Calculated properties

r²SCAN run on Si: the Si(001) surface with 1 N and 3 H added, structure e87e4b finished: energy from the start = -0.43 eV